Calculated properties

We ran r2SCAN+D3(BJ) on VReSTe3 (P3m1) (at 3 GPa) and found that its volume is 21.2 Å³/atom.

We ran PBEsol+D3 on Al4Se3S (#156) (-1.5% biaxial strain parallel to (0001)) and found that its volume is 23.1 Å³/atom.